DFT results

Calculations on Cd substituting for Mg (next to 3 Mg, 3 Pd and 1 Zn) in Mg6Pd2Zn (P-3m1) (1 in 24) with r2SCAN yield an average DOS within approximately ±0.4 eV of the Fermi level of 0.283 states/eV per atom.

Calculations on the point defect H_i^0 in K2O4Zn3 (C2/c, no. 15) (supercell size: 36 atoms, reference: pure elements) with HSE06 (remark: doubtful: it includes the strain energy of another functional's geometry) yield a ΔE_f of 1.59 eV.

With HSE06, we obtain for the point defect Mo_Ni in barium nickelate (P6_3mc, no. 186) (sublattice concentration 1/6) a substitution energy of -4.86 eV.

With PET-MAD-S 1.6 (machine-learned potential), we obtain for AgAuPd16 (C2/m, no. 12) a cell volume per atom of 15.2 Å^3/atom.